Calculated properties

| Formula | Space group | Theory | Incompressibility [GPa] |
|---|---|---|---|
| Ca4Be3(SeO4)F12 | #81 | r²SCAN+rVV10 | 98 |
| Ti6NiPd | #200 | DFT (r2SCAN) | 138 |
| diopside-type CaMgGe2O6 | - | DFT (r2SCAN) | 106 |
| Mo3GaSi5 | #43 | DFT (r2SCAN) | 201 |
| TbCrSi | #189 | DFT (r2SCAN) | 89 |
| CsSc16Te20 | #187 | r²SCAN+rVV10 | 24 |
| CaCuF4 | #140 | r²SCAN+rVV10 | 92 |
| CrZr3N6 | Cmc21 | DFT (r2SCAN) | 197 |
| Cs2SrSb4O12 | R-3 | r²SCAN+rVV10 | 49 |
| boron monoselenide | #160 | r²SCAN+D4 | 50 |
| LiZrNiIn | F-43m | DFT (r2SCAN) | 112 |
| Si2As2H7 | #2 | DFT (r2SCAN) | 5 |